With rev-vdW-DF2//r2SCAN+rVV10, we obtain for MoCl5 on hydroxylated monoclinic HfO2(001) with 7.6 bridging OH per nm² (coverage 0.95 per nm², reacted: split into MoCl4 (on Hf and O) and Cl (on Hf), 1 Mo-Cl bond opened) (remark: not checked against measurements; other products may be lower) a reactive chemisorption energy, gas-phase reference (negative = exothermic) of -1.89 eV.